Simulation summary

formula & space group & method & result \\
\hline
AlSr$_{2}$Zn & R3m & r2SCAN+rVV10 & size of the Al NMR quadrupolar coupling C$_{Q}$ 6.53 MHz; highest Al NQR frequency 1.96 MHz \\
Ba5Ru2O10 & P63/mmc & r2SCAN with spin–orbit coupling & orbital moment per Ru atom (M ∥ c) -0.011 Bohr magnetons; Ru orbital moment for magnetization along the a axis -0.012 Bohr magnetons \\
AgIn$_{5}$S$_{4}$Se$_{4}$ & P$\bar{4}$2m & HSE06 with spin–orbit coupling & intrinsic σ/τ at 600 K 7.3e-05 ×10¹⁸ per Ω m s \\
AgF$_{8}$Li$_{2}$Sn & Cmmm & r2SCAN shifted to the HSE06 gap & Abbe value 7.9 \\